Relaxed structures from a DFT study of these cases:
- the Si-O pair (Si on Ir's site and O off-centre on a vacant Ir site) in Ir (Fm-3m); 108-site supercell
- Si on Ir's site in Ir (Fm-3m); 108-site supercell
- O off-centre on a vacant Ir site in Ir (Fm-3m); 108-site supercell

They can include metastable forms, forms that only their symmetry keeps from distorting, and reference structures, such as a clean host or a free molecule. Many lattices were held, and may come from another functional. Learned potentials proposed many of the starting structures, and made any amorphous part.

A supercell with Si in place of Ir (107 Ir and 1 Si atoms), relaxed in r2SCAN:
108
Lattice="0 -11.5579 0 -11.5579 0 0 0 0 -11.5579" pbc="T T T"
Ir 0 -11.543 -11.543
Ir -9.647 -9.632 -11.543
Ir -1.911 -9.632 -11.543
Ir 0 -7.721 -11.543
Ir -9.647 -11.543 -9.632
Ir -1.911 -11.543 -9.632
Ir -7.71 -9.632 -9.632
Ir -3.848 -9.632 -9.632
Si 0 -9.632 -9.632
Ir -9.647 -7.721 -9.632
Ir -5.779 -7.705 -9.632
Ir -1.911 -7.721 -9.632
Ir -7.7 -5.774 -9.632
Ir -3.858 -5.774 -9.632
Ir 0 -5.784 -9.632
Ir -9.632 -3.853 -9.632
Ir -5.779 -3.853 -9.632
Ir -1.926 -3.853 -9.632
Ir -7.7 -1.931 -9.632
Ir -3.858 -1.931 -9.632
Ir 0 -1.922 -9.632
Ir -5.779 0 -9.632
Ir 0 -11.543 -7.721
Ir -9.647 -9.632 -7.721
Ir -5.779 -9.632 -7.705
Ir -1.911 -9.632 -7.721
Ir -7.708 -7.705 -7.705
Ir -3.85 -7.705 -7.705
Ir 0 -7.721 -7.721
Ir -9.631 -5.781 -7.705
Ir -5.779 -5.779 -7.703
Ir -1.926 -5.781 -7.705
Ir -7.705 -3.853 -7.703
Ir -3.853 -3.853 -7.703
Ir 0 -3.853 -7.705
Ir -9.631 -1.924 -7.705
Ir -5.779 -1.926 -7.703
Ir -1.926 -1.924 -7.705
Ir -7.708 0 -7.705
Ir -3.85 0 -7.705
Ir -7.7 -9.632 -5.774
Ir -3.858 -9.632 -5.774
Ir 0 -9.632 -5.784
Ir -9.631 -7.705 -5.781
Ir -5.779 -7.703 -5.779
Ir -1.926 -7.705 -5.781
Ir -7.706 -5.78 -5.78
Ir -3.852 -5.78 -5.78
Ir 0 -5.774 -5.774
Ir -9.629 -3.853 -5.779
Ir -5.779 -3.853 -5.779
Ir -1.929 -3.853 -5.779
Ir -7.706 -1.926 -5.78
Ir -3.852 -1.926 -5.78
Ir 0 -1.931 -5.774
Ir -9.631 0 -5.781
Ir -5.779 -0.002 -5.779
Ir -1.926 0 -5.781
Ir -9.632 -9.632 -3.853
Ir -5.779 -9.632 -3.853
Ir -1.926 -9.632 -3.853
Ir -7.705 -7.703 -3.853
Ir -3.853 -7.703 -3.853
Ir 0 -7.705 -3.853
Ir -9.629 -5.779 -3.853
Ir -5.779 -5.779 -3.853
Ir -1.929 -5.779 -3.853
Ir -7.706 -3.853 -3.853
Ir -3.852 -3.853 -3.853
Ir 0 -3.853 -3.853
Ir -9.629 -1.926 -3.853
Ir -5.779 -1.926 -3.853
Ir -1.929 -1.926 -3.853
Ir -7.705 -0.002 -3.853
Ir -3.853 -0.002 -3.853
Ir 0 0 -3.853
Ir -7.7 -9.632 -1.931
Ir -3.858 -9.632 -1.931
Ir 0 -9.632 -1.922
Ir -9.631 -7.705 -1.924
Ir -5.779 -7.703 -1.926
Ir -1.926 -7.705 -1.924
Ir -7.706 -5.78 -1.926
Ir -3.852 -5.78 -1.926
Ir 0 -5.774 -1.931
Ir -9.629 -3.853 -1.926
Ir -5.779 -3.853 -1.926
Ir -1.929 -3.853 -1.926
Ir -7.706 -1.926 -1.926
Ir -3.852 -1.926 -1.926
Ir 0 -1.931 -1.931
Ir -9.631 0 -1.924
Ir -5.779 -0.002 -1.926
Ir -1.926 0 -1.924
Ir -5.779 -9.632 0
Ir -7.708 -7.705 0
Ir -3.85 -7.705 0
Ir -9.631 -5.781 0
Ir -5.779 -5.779 -0.002
Ir -1.926 -5.781 0
Ir -7.705 -3.853 -0.002
Ir -3.853 -3.853 -0.002
Ir 0 -3.853 0
Ir -9.631 -1.924 0
Ir -5.779 -1.926 -0.002
Ir -1.926 -1.924 0
Ir -7.708 0 0
Ir -3.85 0 0

A supercell with Si in place of Ir and O in place of Ir (106 Ir, 1 O and 1 Si atoms), relaxed in r2SCAN:
108
Lattice="0 -11.5579 0 -11.5579 0 0 0 0 -11.5579" pbc="T T T"
Ir -9.636 -9.639 -11.553
Ir -0.007 -7.71 -11.553
Ir -3.823 -11.554 -11.527
Ir -1.922 -1.897 -11.527
Si -11.405 -9.478 -9.778
Ir -5.759 -11.556 -9.634
Ir -7.705 -9.637 -9.632
Ir -3.857 -9.638 -9.643
Ir -9.625 -7.698 -9.633
Ir -5.782 -7.703 -9.633
Ir -1.931 -7.716 -9.638
Ir -7.686 -5.76 -9.629
Ir -3.863 -5.768 -9.633
Ir -0.006 -5.778 -9.632
Ir -9.63 -3.856 -9.633
Ir -5.771 -3.845 -9.627
Ir -1.924 -3.832 -9.634
Ir -7.695 -1.937 -9.633
Ir -3.825 -1.898 -9.629
Ir -0.007 -1.931 -9.643
Ir -9.643 -0.005 -9.638
O -0.935 -10.567 -9.053
Ir -9.657 -9.646 -7.734
Ir -5.784 -9.63 -7.706
Ir -2.034 -9.562 -7.671
Ir -7.713 -7.706 -7.705
Ir -3.869 -7.69 -7.703
Ir -0.015 -7.73 -7.734
Ir -9.633 -5.786 -7.705
Ir -5.779 -5.78 -7.697
Ir -1.928 -5.778 -7.705
Ir -11.556 -3.857 -7.706
Ir -7.707 -3.853 -7.697
Ir -3.851 -3.846 -7.705
Ir -9.616 -1.943 -7.703
Ir -5.773 -1.925 -7.705
Ir -1.929 -1.916 -7.723
Ir -11.489 -0.108 -7.671
Ir -7.704 -0.002 -7.705
Ir -3.842 -0.003 -7.723
Ir -9.626 -11.557 -5.773
Ir -5.774 -11.555 -5.784
Ir -7.704 -9.633 -5.775
Ir -3.863 -9.633 -5.769
Ir -0.003 -9.635 -5.791
Ir -9.638 -7.711 -5.788
Ir -5.784 -7.704 -5.775
Ir -1.925 -7.7 -5.773
Ir -7.707 -5.781 -5.783
Ir -3.854 -5.772 -5.772
Ir -0.002 -5.777 -5.775
Ir -9.63 -3.858 -5.775
Ir -5.778 -3.852 -5.782
Ir -1.923 -3.847 -5.784
Ir -7.699 -1.928 -5.772
Ir -3.855 -1.928 -5.782
Ir -0.001 -1.937 -5.769
Ir -1.937 -0.011 -5.798
Ir -9.631 -9.633 -3.857
Ir -1.925 -9.634 -3.854
Ir -7.707 -7.703 -3.855
Ir -3.854 -7.697 -3.852
Ir -0.002 -7.705 -3.857
Ir -9.629 -5.781 -3.855
Ir -5.781 -5.777 -3.852
Ir -7.704 -3.855 -3.852
Ir -3.854 -3.853 -3.852
Ir -9.624 -1.928 -3.852
Ir -5.779 -1.927 -3.852
Ir -1.926 -1.928 -3.854
Ir -3.855 0 -3.854
Ir -0.003 0.001 -3.854
Ir -5.787 -9.628 -3.843
Ir -1.928 -5.767 -3.842
Ir -11.554 -3.86 -3.843
Ir -7.693 -0.001 -3.842
Ir -7.703 -9.628 -1.933
Ir -3.86 -9.629 -1.932
Ir -0.002 -9.634 -1.925
Ir -9.633 -7.707 -1.928
Ir -5.78 -7.704 -1.93
Ir -1.927 -7.705 -1.924
Ir -11.554 -5.777 -1.933
Ir -7.705 -5.779 -1.927
Ir -3.853 -5.775 -1.929
Ir -9.63 -3.854 -1.93
Ir -5.775 -3.849 -1.924
Ir -1.928 -3.838 -1.915
Ir -11.555 -1.933 -1.932
Ir -7.702 -1.926 -1.929
Ir -3.85 -1.924 -1.923
Ir -9.632 0 -1.924
Ir -5.764 -0.002 -1.915
Ir -1.93 -0.004 -1.903
Ir -5.78 -9.629 -0.004
Ir -1.937 -9.639 -0.017
Ir -7.705 -7.7 -0.003
Ir -3.854 -7.704 -0.001
Ir -9.626 -5.779 -0.003
Ir -5.781 -5.774 -0.006
Ir -1.93 -5.777 -0.005
Ir -11.555 -3.854 -0.004
Ir -7.7 -3.855 -0.006
Ir -3.852 -3.845 0.001
Ir -9.63 -1.928 -0.001
Ir -5.771 -1.926 0.001
Ir -7.703 -0.004 -0.005
Ir -0.007 -0.011 -0.017

A supercell with Si in place of Ir and O in place of Ir (106 Ir, 1 O and 1 Si atoms), relaxed in r2SCAN:
108
Lattice="0 -11.5579 0 -11.5579 0 0 0 0 -11.5579" pbc="T T T"
Ir -7.684 -11.547 -11.556
Ir -1.935 -9.619 -11.551
Ir -1.925 -5.777 -11.551
Ir -3.844 -3.851 -11.556
Ir -1.925 -1.923 -11.555
Ir -0.003 -7.713 -11.546
O -10.276 -0.632 -10.257
Ir -5.797 -11.552 -9.629
Ir -1.913 -11.536 -9.62
Ir -7.737 -9.662 -9.638
Si -11.553 -9.601 -9.578
Ir -3.854 -9.628 -9.631
Ir -9.638 -7.737 -9.637
Ir -5.789 -7.716 -9.634
Ir -1.906 -7.726 -9.633
Ir -11.553 -5.783 -9.632
Ir -7.699 -5.781 -9.631
Ir -3.878 -5.789 -9.633
Ir -9.621 -3.851 -9.619
Ir -5.77 -3.862 -9.632
Ir -1.927 -3.856 -9.63
Ir -7.679 -1.931 -9.617
Ir -3.857 -1.926 -9.63
Ir -0.033 -1.958 -9.534
Ir -9.664 -9.669 -7.761
Ir -0.004 -11.541 -7.686
Ir -5.786 -9.632 -7.705
Ir -1.923 -9.629 -7.713
Ir -7.714 -7.716 -7.71
Ir -3.852 -7.703 -7.704
Ir -0.003 -7.713 -7.715
Ir -9.628 -5.786 -7.7
Ir -5.778 -5.784 -7.698
Ir -1.932 -5.786 -7.706
Ir -7.7 -3.856 -7.7
Ir -3.856 -3.86 -7.701
Ir -0.001 -3.861 -7.697
Ir -9.61 -1.928 -7.686
Ir -5.781 -1.929 -7.702
Ir -1.935 -1.924 -7.699
Ir -7.731 -0.009 -7.735
Ir -3.857 -0.002 -7.697
Ir -9.629 -11.556 -5.805
Ir -7.708 -9.635 -5.786
Ir -3.86 -9.629 -5.773
Ir -0.001 -9.632 -5.786
Ir -9.636 -7.717 -5.793
Ir -5.784 -7.708 -5.783
Ir -1.924 -7.703 -5.777
Ir -7.704 -5.784 -5.776
Ir -3.853 -5.781 -5.779
Ir -0.006 -5.77 -5.775
Ir -9.63 -3.855 -5.778
Ir -1.93 -3.854 -5.773
Ir -5.778 -3.849 -5.777
Ir -7.705 -1.928 -5.776
Ir -3.851 -1.93 -5.776
Ir -0.001 -1.932 -5.775
Ir -5.793 -0.004 -5.791
Ir -1.932 0 -5.775
Ir -11.556 -11.556 -3.853
Ir -9.63 -9.628 -3.858
Ir -5.777 -9.629 -3.856
Ir -1.934 -9.631 -3.855
Ir -7.701 -7.7 -3.857
Ir -3.855 -7.7 -3.855
Ir -0.005 -7.703 -3.851
Ir -9.633 -5.795 -3.87
Ir -5.777 -5.779 -3.854
Ir -1.929 -5.776 -3.852
Ir -7.706 -3.86 -3.854
Ir -3.851 -3.852 -3.851
Ir -9.631 -1.922 -3.853
Ir -7.702 0.001 -3.856
Ir -3.87 -0.004 -3.866
Ir -11.553 -3.853 -3.845
Ir -5.778 -1.931 -3.848
Ir -1.927 -1.922 -3.845
Ir -1.922 -11.553 -1.919
Ir -9.623 -11.545 -1.914
Ir -7.698 -9.628 -1.932
Ir -3.858 -9.629 -1.936
Ir 0.001 -9.623 -1.927
Ir -9.633 -7.698 -1.93
Ir -5.777 -7.701 -1.924
Ir -1.93 -7.697 -1.929
Ir -11.553 -5.769 -1.928
Ir -7.705 -5.78 -1.933
Ir -3.852 -5.778 -1.924
Ir -5.774 -3.852 -1.927
Ir -1.927 -3.852 -1.926
Ir -9.629 -3.847 -1.924
Ir -7.7 -1.926 -1.935
Ir -3.844 -1.92 -1.926
Ir -0.001 -1.927 -1.927
Ir -5.778 -0.003 -1.927
Ir -0.024 -11.418 -0.002
Ir -9.617 -9.606 -0.009
Ir -5.778 -9.629 -0.003
Ir -7.704 -7.704 -0.001
Ir -3.848 -7.701 -0.003
Ir -9.629 -5.78 -0.002
Ir -5.778 -5.772 -0.009
Ir -7.7 -3.857 0
Ir -0.003 -3.856 -0.003
Ir -9.536 -1.952 -0.023
Ir -5.778 -1.929 -0.003
Ir -3.852 -0.003 -0.002

A supercell with Si in place of Ir and O in place of Ir (106 Ir, 1 O and 1 Si atoms), relaxed in r2SCAN:
108
Lattice="0 -11.5579 0 -11.5579 0 0 0 0 -11.5579" pbc="T T T"
Ir -1.929 -1.919 -11.556
Ir -3.853 -11.524 -11.524
Ir -0.009 -11.532 -11.532
Ir -9.649 -9.631 -11.547
Ir -1.939 -9.628 -11.537
Ir -0.002 -7.723 -11.544
Ir -5.813 -7.673 -9.728
Ir -9.649 -11.547 -9.631
Ir -1.939 -11.537 -9.628
Ir -7.704 -9.644 -9.644
Si -0.058 -9.627 -9.627
Ir -9.646 -7.722 -9.634
Ir -1.892 -7.712 -9.646
Ir -11.555 -5.784 -9.631
Ir -7.701 -5.777 -9.633
Ir -3.845 -5.78 -9.645
Ir -5.777 -3.851 -9.633
Ir -9.649 -3.836 -9.628
Ir -1.922 -3.85 -9.632
Ir -7.705 -1.931 -9.63
Ir -3.856 -1.91 -9.635
Ir -0.01 -1.91 -9.629
Ir -5.782 -0.023 -9.646
O -4.495 -8.99 -8.99
Ir -0.002 -11.544 -7.723
Ir -5.813 -9.728 -7.673
Ir -9.646 -9.634 -7.722
Ir -1.892 -9.646 -7.712
Ir -11.556 -7.722 -7.722
Ir -7.711 -7.704 -7.704
Ir -3.751 -7.674 -7.674
Ir -9.624 -5.782 -7.71
Ir -5.78 -5.778 -7.702
Ir -1.919 -5.774 -7.705
Ir -11.556 -3.856 -7.7
Ir -7.705 -3.86 -7.709
Ir -3.852 -3.852 -7.705
Ir -9.628 -1.926 -7.698
Ir -5.781 -1.928 -7.701
Ir -1.927 -1.925 -7.702
Ir -7.715 -0.006 -7.705
Ir -3.832 -0.015 -7.711
Ir -11.555 -9.631 -5.784
Ir -7.701 -9.633 -5.777
Ir -3.845 -9.645 -5.78
Ir -9.624 -7.71 -5.782
Ir -5.78 -7.702 -5.778
Ir -1.919 -7.705 -5.774
Ir -11.551 -5.773 -5.773
Ir -7.705 -5.78 -5.78
Ir -3.852 -5.779 -5.779
Ir -9.628 -3.853 -5.778
Ir -5.774 -3.86 -5.779
Ir -1.929 -3.851 -5.773
Ir -11.557 -1.932 -5.778
Ir -7.707 -1.932 -5.778
Ir -3.854 -1.927 -5.778
Ir -9.634 0 -5.773
Ir -5.781 -0.009 -5.771
Ir -1.923 -0.005 -5.778
Ir -5.777 -9.633 -3.851
Ir -11.556 -7.7 -3.856
Ir -7.705 -7.709 -3.86
Ir -3.852 -7.705 -3.852
Ir -9.628 -5.778 -3.853
Ir -5.774 -5.779 -3.86
Ir -1.929 -5.773 -3.851
Ir -7.704 -3.853 -3.853
Ir 0.001 -3.851 -3.851
Ir -9.631 -1.929 -3.852
Ir -5.784 -1.927 -3.856
Ir -7.713 -0.002 -3.85
Ir -9.649 -9.628 -3.836
Ir -1.922 -9.632 -3.85
Ir -3.855 -3.835 -3.835
Ir -1.927 -1.929 -3.849
Ir -11.554 -0.002 -3.849
Ir -3.852 -0.006 -3.848
Ir -1.929 -11.556 -1.919
Ir -7.705 -9.63 -1.931
Ir -3.856 -9.635 -1.91
Ir -0.01 -9.629 -1.91
Ir -9.628 -7.698 -1.926
Ir -5.781 -7.701 -1.928
Ir -1.927 -7.702 -1.925
Ir -11.557 -5.778 -1.932
Ir -7.707 -5.778 -1.932
Ir -3.854 -5.778 -1.927
Ir -9.631 -3.852 -1.929
Ir -5.784 -3.856 -1.927
Ir -1.927 -3.849 -1.929
Ir -7.705 -1.926 -1.926
Ir -3.856 -1.913 -1.913
Ir -0.004 -1.925 -1.925
Ir -9.637 -0.003 -1.927
Ir -5.781 -0.003 -1.926
Ir -5.782 -9.646 -0.023
Ir -7.715 -7.705 -0.006
Ir -3.832 -7.711 -0.015
Ir -9.634 -5.773 0
Ir -5.781 -5.771 -0.009
Ir -1.923 -5.778 -0.005
Ir -7.713 -3.85 -0.002
Ir -11.554 -3.849 -0.002
Ir -3.852 -3.848 -0.006
Ir -9.637 -1.927 -0.003
Ir -5.781 -1.926 -0.003
Ir -7.71 -0.005 -0.005

A supercell with Si in place of Ir and O in place of Ir (106 Ir, 1 O and 1 Si atoms), relaxed in r2SCAN:
108
Lattice="0 -11.5579 0 -11.5579 0 0 0 0 -11.5579" pbc="T T T"
Ir -3.863 -11.544 -11.555
Ir -5.806 -9.603 -11.553
Ir -1.943 -1.907 -11.557
Ir -11.554 -11.539 -11.544
Ir -1.916 -9.634 -11.548
O -8.424 -7.061 -10.857
Ir -9.65 -11.539 -9.63
Ir -1.904 -11.541 -9.628
Ir -7.703 -9.649 -9.634
Ir -3.848 -9.633 -9.63
Si -0.029 -9.635 -9.637
Ir -9.742 -7.884 -9.578
Ir -5.761 -7.718 -9.635
Ir -1.911 -7.722 -9.634
Ir -11.553 -5.791 -9.634
Ir -3.855 -5.771 -9.631
Ir -7.6 -5.743 -9.59
Ir -9.63 -3.852 -9.632
Ir -1.92 -3.853 -9.637
Ir -5.764 -3.838 -9.634
Ir -7.699 -1.928 -9.634
Ir -3.85 -1.929 -9.627
Ir 0.001 -1.928 -9.636
Ir -5.777 0 -9.631
Ir -11.553 -11.541 -7.72
Ir -9.629 -9.654 -7.678
Ir -5.775 -9.634 -7.704
Ir -1.907 -9.63 -7.717
Ir -7.699 -7.715 -7.717
Ir -3.85 -7.704 -7.706
Ir -0.012 -7.71 -7.696
Ir -9.628 -5.785 -7.71
Ir -5.771 -5.777 -7.695
Ir -1.921 -5.785 -7.704
Ir -11.557 -3.855 -7.709
Ir -7.703 -3.853 -7.706
Ir -3.846 -3.851 -7.701
Ir -9.627 -1.931 -7.708
Ir -5.777 -1.924 -7.695
Ir -1.924 -1.924 -7.706
Ir -7.706 -0.003 -7.703
Ir -3.849 -0.001 -7.708
Ir -7.699 -9.637 -5.769
Ir -3.853 -9.634 -5.773
Ir -0.008 -9.634 -5.775
Ir -9.626 -7.702 -5.777
Ir -5.776 -7.705 -5.777
Ir -1.948 -7.703 -5.761
Ir -7.704 -5.781 -5.78
Ir -3.852 -5.775 -5.782
Ir 0 -5.779 -5.781
Ir -9.625 -3.855 -5.789
Ir -1.926 -3.853 -5.78
Ir -5.778 -3.846 -5.778
Ir -11.556 -1.931 -5.779
Ir -7.707 -1.911 -5.764
Ir -3.849 -1.924 -5.78
Ir -9.635 -0.007 -5.777
Ir -5.775 -0.006 -5.775
Ir -1.926 -0.002 -5.78
Ir -9.632 -9.632 -3.852
Ir -1.932 -9.634 -3.856
Ir -0.002 -7.704 -3.854
Ir -9.631 -5.775 -3.856
Ir -5.778 -5.778 -3.853
Ir -1.928 -5.773 -3.854
Ir -7.705 -3.852 -3.854
Ir -3.85 -3.856 -3.854
Ir -0.002 -3.849 -3.859
Ir -9.634 -1.933 -3.855
Ir -5.776 -1.923 -3.856
Ir -1.93 -1.925 -3.856
Ir -11.555 -0.004 -3.853
Ir -3.856 -11.556 -3.85
Ir -7.707 -11.55 -3.841
Ir -5.78 -9.629 -3.846
Ir -7.702 -7.704 -3.833
Ir -3.869 -7.701 -3.84
Ir -5.78 -11.553 -1.926
Ir -7.706 -9.604 -1.902
Ir -3.865 -9.628 -1.927
Ir -0.002 -9.636 -1.927
Ir -9.628 -7.716 -1.942
Ir -5.81 -7.698 -1.893
Ir -1.932 -7.705 -1.931
Ir -7.693 -5.784 -1.94
Ir -3.852 -5.779 -1.928
Ir -0.01 -5.771 -1.943
Ir -9.629 -3.844 -1.932
Ir -5.775 -3.85 -1.93
Ir -1.931 -3.845 -1.929
Ir -7.704 -1.922 -1.933
Ir -3.849 -1.922 -1.929
Ir -0.006 -1.927 -1.929
Ir -9.633 -0.004 -1.93
Ir -1.93 -0.003 -1.926
Ir -9.676 -5.738 -0.108
Ir -7.704 -11.537 -0.004
Ir -9.63 -9.65 -0.016
Ir -11.555 -7.725 -0.01
Ir -3.87 -7.705 -0.002
Ir -5.77 -5.786 -0.015
Ir -1.928 -5.783 -0.001
Ir -7.691 -3.86 -0.014
Ir -3.852 -3.851 -0.002
Ir -0.001 -3.849 -0.001
Ir -9.626 -1.921 0
Ir -5.774 -1.922 -0.005
